First-principles data

Cs$_{2}$NaSb (P6$_{3}$/mmc, No. 194) by r²SCAN => theoretical density 3.71 g cm⁻³, energy relative to the most stable decomposition products -13 meV atom⁻¹, E$_{coh}$ 1.81 eV atom⁻¹